Simulation summary

harmonic transition-state theory on RPBE//rev-vdW-DF2 gives the surface reaction Al(CH₃)₃F(ads) + RuF₄(ads) → Al(CH₃)₂F(ads) + Ru(CH₃)F₄(ads) on Al/Ru-terminated RuAl(110) (remark: a bond is so stretched that an adsorbate may be little more than its pieces; the path may not begin at the reactant's pose; further bonds break past the saddle) a log10 of the forward rate constant in s⁻¹ (200 °C, per site at unit coverages) of 3.4, a log10 of the forward rate constant in s⁻¹ (300 °C, per site at unit coverages) of 5.2 and a log10 of the forward rate constant in s⁻¹ (400 °C, per site at unit coverages) of 6.4.